{"compound": "BiB2AsO6", "space_group": "P1", "system": "(101)-oriented surface", "method": "r²SCAN", "surface energy γ [J/m^2]": 0.51}
{"compound": "GaAlO3", "space_group": "Pna21", "method": "r²SCAN", "atomic volume [Å³ per atom]": 9.6}